DFT results

We ran PBEsol on TiW$_3$ (C2/m) and found that its density of electronic states g(E) within roughly 0.4 eV on either side of the Fermi level is 0.717 states/eV per atom.